Calculated properties

Q: What does r2SCAN meta-GGA give for Ca4AgAu2Bi (space group R-3m)?
A: The θ$_D$ from elastic constants is 178.6 K.